| Crystal | Space group | System | Method | Remark | Result |
|---|---|---|---|---|---|
| zincblende GeSi | F-43m, no. 216 | Si self-interstitial, an ordered alloy, charge -1, spin 1/2, about C1 symmetry, nucleus: Si with 4 Ge at 2.38 to 2.40 Å, 5.17 Å from the atom with the most spin, the lower in isotropic coupling's size of 2 such | HSE06 hybrid DFT | the state is in doubt; probably depends on the cell's size | Voronoi atomic spin population ρ 0.011 electrons; Ns↑ − Ns↓ in the atom's PAW sphere 0.004 electrons; atomic p spin population ρp (PAW sphere) 0.002 electrons |
| Al/Ni-terminated NiAl(110) with adsorbed Al(CH3) | - | - | r²SCAN+rVV10//rev-vdW-DF2 | the same calculation in rev-vdW-DF2 missed its lab check | ΔEf (vs. Al(s), CH4(g), H2(g)) -0.39 eV |
| amorphous Si3N4 with 4.3 NH2 and 4.3 NH per nm² | - | bis(cyclopentadienyl)ruthenium adsorbed on a full inhibitor layer of acetylacetone (enol) (bound by Hacac + NH2* → C5H7O2* + NH3; 3.4 per nm²), 1.16 nm² cell | HSE06-D3(BJ)//r²SCAN+rVV10 | not checked against measurements; one patch of a glass that a learned potential made; the slab has a lower form | adsorption energy for molecular (undissociated) adsorption, negative if favorable -0.62 eV |
| free-standing (100) slab of monoclinic (P21/c) ZrO2 with 6 cation layers | - | with 4 H2O taken up on each face per 28 Å² cell | one-shot HSE06 on r²SCAN+rVV10 orbitals and geometries | not checked against measurements; some molecules are loosely bound and turn easily; sensitive to the arrangement of H; the k-mesh can miss a band edge | depth of the bulk conduction band minimum below the higher of the two surface vacuum levels 3.19 eV; electron affinity from the bulk CBM at the surface with the lower vacuum level 3.09 eV |
| amorphous SiO2 with 4.1 OH per 100 Å² of surface | - | reaction C2H5O* + H2O → EtOH + OH* at a full inhibitor layer of ethanol (bound by EtOH + OH* → C2H5O* + H2O; 3.4 per nm²), 1.45 nm² cell, gas at 10 Pa | transition-state theory on HSE06-D3(BJ)//r²SCAN+rVV10 | r2SCAN+rVV10 missed its lab check on layers' densities and losses; a lower path may exist; one patch of a glass that a learned potential made; the slab has a lower form | Arrhenius parameter Ea for the rate constant from the adsorbed state at 250 °C 1.52 eV; base-10 logarithm of the unimolecular rate constant from the adsorbed state in s⁻¹ at 250 °C -1.9; log10 kr (reverse reaction, kr in s⁻¹) at 250 °C -1.7; log10 of the reactive sticking probability at 250 °C -14.3 |
| aqueous cleavage of the Si-O bond of Si(OSi(OH)3)F2-OSi(OH)3 (a cluster model of SiO2) by F⁻ | - | 3 further explicit waters, etchant at 1 mol/L, associative path | r²SCAN-D4/SMD//B3LYP-D4 | this method missed its lab check; the change with temperature is unreliable | log10 of the pseudo-first-order Eyring rate constant per bond in s⁻¹ at 80 °C and 1 mol/L etchant 6.2 |
| WBr adsorbate on the silicon-terminated (112) face of tetragonal-phase WSi2 | - | - | r²SCAN+rVV10//rev-vdW-DF2 | the same calculation in rev-vdW-DF2 missed its lab check | ΔEf (vs. W(s), HBr(g), H2(g)) -1.26 eV |
| m-HfO2 (P21/c) | - | clamped to the polar phase's (111) plane at 0% biaxial strain, in its own lowest orientation | r²SCAN+rVV10 | the monoclinic phase is strongly distorted | effective coordination number of Hf 6.2; average bond length of Hf 2.114 Å; effective coordination number of O 3.2; average bond length of O 2.118 Å |